DFT results

Hf4Ti8BiSb3 (Cm)
functional: PBEsol
atomic volume: 19.2 Å3/atom

Sc2SiSe (R-3m)
functional: MS-B86bl
density of states within about 0.2 eV of the Fermi energy: 0.204 states/eV per atom
avg. Fermi velocity v_F: 5.419 10⁵ m/s

GaAl3AsPSb2 (Cm)
functional: HSE06
K_0: 66 GPa

In3GaAl2Sb6 (P2)
functional: HSE06
calculated width of the largest electronic gap close to E_F: 0.867 eV
calculated energy gap between occupied and unoccupied states: 0.867 eV

Ti3TaC2N2 (R-3m), (11-20)-oriented surface, 6.1 Å film
functional: HSE06
density of states within about 0.2 eV of the Fermi energy: 0.382 states/eV per atom

Sr2CaI6 (C2/m)
functional: LDA
remark: doubtful: it includes the strain energy of another functional's geometry
heat of formation: -2.02 eV/atom

WMoSi2 (P4mm), Mn-for-Mo substitution, 1 in 8
functional: SG4
density of states within about 0.4 eV of the Fermi energy: 0.352 states/eV per atom

Fe2P2O7, (010)-oriented film, about 12 Å thick
functional: PBEsol
E_vac − E_VBM: 4.78 eV

Cu2Al3 (P-3m1), As substituting for Al (6-fold site), 1 in 18
functional: PBEsol
density of states within about 0.4 eV of the Fermi energy: 0.251 states/eV per atom

VNi5As (P4/mmm)
functional: HSE06
density of states within about 0.4 eV of the Fermi energy: 0.298 states/eV per atom
degree of spin polarisation around E_F: 43.48 %
maximum site-projected spin moment: 1.584 μ_B

Fe4Pt2Pd3 (C2/m)
functional: PBEsol+SOC
net magnetic moment μ: 1.51 μB per atom

Zr4TiN5 (R-3m)
functional: PBEsol+DMFT
largest paramagnetic-state d-shell local moment at long times: 0.091 μ_B
largest unscreened (instantaneous) d-shell local moment: 1.410 μ_B

Sn2Si4C5Ge (P2), neutral vacant C site (site 2 of 3), 48-atom cell, from the pure elements
functional: PBEsol
E_form: 1.11 eV

La3Ir (Pnma), (100)-oriented surface, 11.0 Å film
functional: HSEsol+SOC
remark: doubtful: it includes the strain energy of another functional's geometry
surface energy per unit area: 1.06 J/m^2

WIr2Co (Amm2), Cu substituting for Ir (site 3 of 3), 1 in 16
functional: PBEsol
remark: doubtful
total spin magnetic moment of the cell: 2.699 μ_B

HfS2 (R-3m)
functional: optB88-vdW
atomic volume: 22.3 Å3/atom